Crystal  Symmetry  Functional  Result
Au3PO4  P-43m, No. 215  GGA-PBEsol  density of states N(E) averaged over approximately E_F ± 0.2 eV 0.295 states/eV per atom
FeMn  Pmma, No. 51  r²SCAN  density of states N(E) averaged over approximately E_F ± 0.2 eV 1.124 states/eV per atom; average band velocity magnitude at E_F 3.067 10⁵ m/s